DFT results

Formula; Case; Theory; Result
gaseous dmbd; dmbd: 2,3-dimethylbutadiene; PBE0-D3(BJ); "r_min(C–H) 1.080 Å; longest C-H bond length 1.09 Å; shortest carbon-carbon distance 1.340 Å; maximum C-C bond length 1.50 Å"
gaseous C2H5Br⁻; doublet, in loosely held pieces, anion of: bromoethane; ωB97X-D3(BJ); "shortest d(C–H) 1.083 Å; C-C internuclear distance 1.487 Å"
gaseous BH2OC(CH3)(CHC(CH3)(O)); -; PBE0-D3(BJ); "r_min(C–H) 1.080 Å; longest C-H bond length 1.09 Å"
gaseous CH3C(O)CHCCH2; -; PBE0-D3(BJ); "r_min(C–H) 1.080 Å; longest C-H bond length 1.09 Å; shortest carbon-carbon distance 1.300 Å; maximum C-C bond length 1.50 Å; d_C-O 1.21 Å"
gaseous chd; chd: 1,3-cyclohexadiene; PBE0-D3(BJ); "r_min(C–H) 1.080 Å; longest C-H bond length 1.10 Å; shortest carbon-carbon distance 1.330 Å; maximum C-C bond length 1.52 Å"
gaseous CH3CH2CH2N(CH3)CH3; -; PBE0-D3(BJ); "r_min(C–H) 1.090 Å; longest C-H bond length 1.11 Å; C-C distance 1.52 Å; r_min(C–N) 1.440 Å; longest C-N bond length 1.45 Å"
gaseous CH3CH(CH3)NC(CH3)NC(CH3)CH3; -; PBE0-D3(BJ); "r_min(C–H) 1.090 Å; longest C-H bond length 1.10 Å; shortest carbon-carbon distance 1.500 Å; maximum C-C bond length 1.52 Å; r_min(C–N) 1.270 Å; longest C-N bond length 1.45 Å"
gaseous SiF3N(CH3)2; -; PBE0-D3(BJ); "r_min(C–H) 1.090 Å; longest C-H bond length 1.10 Å; d_C-N 1.45 Å; d_Si-N 1.67 Å; d_Si-F 1.58 Å"
gaseous N(CH3)3; -; PBE0-D3(BJ); "r_min(C–H) 1.090 Å; longest C-H bond length 1.11 Å; d_C-N 1.44 Å"
gaseous CH3C(CH2)CCH; -; PBE0-D3(BJ); "r_min(C–H) 1.060 Å; longest C-H bond length 1.09 Å; shortest carbon-carbon distance 1.200 Å; maximum C-C bond length 1.50 Å"
gaseous C2H5Cl⁻; doublet, in loosely held pieces, anion of: chloroethane; ωB97X-D3(BJ); "shortest d(C–H) 1.085 Å; C-C internuclear distance 1.484 Å"
gaseous CHCCHCO; -; PBE0-D3(BJ); "r_min(C–H) 1.060 Å; longest C-H bond length 1.08 Å; shortest carbon-carbon distance 1.200 Å; maximum C-C bond length 1.41 Å; d_C-O 1.15 Å"
gaseous CH3NC(CH3)NCH2; -; PBE0-D3(BJ); "r_min(C–H) 1.090 Å; longest C-H bond length 1.10 Å; r_min(C–N) 1.260 Å; longest C-N bond length 1.45 Å; C-C distance 1.49 Å"
gaseous OtBu⁺; singlet, rearranged, cation of: tert-butoxyl radical; ωB97X-D3(BJ); "shortest d(C–H) 1.095 Å; shortest C-C distance 1.476 Å; shortest d(C–O) 1.268 Å"
gaseous CH3CH2C(O)CHCHCCH; -; PBE0-D3(BJ); "r_min(C–H) 1.060 Å; longest C-H bond length 1.10 Å; shortest carbon-carbon distance 1.200 Å; maximum C-C bond length 1.51 Å; d_C-O 1.21 Å"
gaseous CH3N(CH3)CHCHN(CH3)CH3; -; PBE0-D3(BJ); "r_min(C–H) 1.080 Å; longest C-H bond length 1.10 Å; r_min(C–N) 1.400 Å; longest C-N bond length 1.44 Å; C-C distance 1.34 Å"